Computed values

KBaRh3PtBi4 (010) surface (space group No. 2)
functional: r²SCAN+rVV10
work function: 3.72 eV

La9GaSe11 (space group No. 5)
functional: r²SCAN+rVV10
bulk modulus: 68 GPa

CuMg3AlTe5 (space group P1)
functional: r²SCAN+rVV10
calculated band gap: 2.17 eV

GaAl3O6 (space group No. 146)
functional: HSEsol
formation energy: -2.95 eV per atom

Ag2CrGe8Te11 (100) surface (space group No. 1)
functional: r²SCAN
surface energy: 0.26 J/m²

cinnabar-type HgSe (10-10) surface (space group No. 154)
functional: r²SCAN+rVV10
ionization energy: 5.68 eV
measured: HgSe (F-43m): ionisation energy = 5.8 eV (photoelectric threshold)

Y2ZnSe4 (space group Cmcm)
functional: G0W0 with spin-orbit coupling
calculated band gap: 2.68 eV

TiGe2O6 (space group No. 136), neutral O monovacancy (V_{O}), O-rich
functional: r²SCAN
formation energy: 4.70 eV

La8GaAl7O24 (space group Pm-3m)
functional: r²SCANh
calculated band gap with spin-orbit coupling: 4.76 eV
density: 6.69 g/cm³
energy above competing phases: 8 meV/atom

SnHPO3 (space group No. 12)
functional: r²SCAN
magnetic moment: 0.00 μB per atom

KTeO3F (space group No. 14)
functional: r²SCAN+rVV10
volume: 17.0 Å³ per atom

Pb5Sn5Se9S (space group No. 83)
functional: vdW-DF3-opt2
density: 7.03 g/cm³
energy above competing phases: 14 meV/atom
states at Fermi level: 0.01 per eV per atom

AlIr2O6 (space group Pbcn), (001) surface
functional: r²SCAN
surface energy: 1.75 J/m²

La2O2(CN2) (space group No. 164)
functional: r²SCAN
electronic permittivity by r2SCAN: 3.96

Mn8Si (space group Fmm2)
functional: r²SCAN
calculated band gap: 0.00 eV

Ti3Nb2O10 (space group No. 136)
functional: r²SCAN+U
largest atomic moment: 0.63 μB
magnetisation: 0.00 T
lead of parallel spins over the best other order: -4 meV per magnetic atom

Ag3Sb (space group P63/mmc)
functional: r²SCAN
bulk modulus: 86 GPa

Ba8Sr7Pb(O2)16 (space group No. 1)
functional: HSE
calculated band gap: 4.42 eV

GdTiTaO6 (space group No. 33)
functional: r²SCAN
shear modulus: 97 GPa
Young's modulus: 250 GPa

pyrochlore Gd2Zr2O7 (331) surface
functional: r²SCAN
surface energy: 1.23 J/m²

ZrNbNi6 (0001) surface (space group No. 187), non-spin-polarized
functional: r²SCAN
surface energy: 2.19 J/m²

TaWCoSn (space group No. 139)
functional: r²SCAN
formation energy: -0.04 eV per atom

Ru3Ga (space group No. 5)
functional: r²SCAN
density: 11.29 g/cm³
energy above competing phases: 48 meV/atom
cohesive energy: 5.55 eV/atom
states at Fermi level: 0.69 per eV per atom

Cs3K(TeO3)2 (space group No. 150)
functional: r²SCAN+rVV10
electrons' distance to the next band at their edge: 1.10 eV
holes' least distance to the next band, among the states near their edge: 0.02 eV
hole mass in the lightest direction: 1.62 mₑ
hole mass in the heaviest direction: 4.26 mₑ
distance from the holes' edge to the other spin's: 0.00 eV
holes' distance to the next band at their edge: 0.25 eV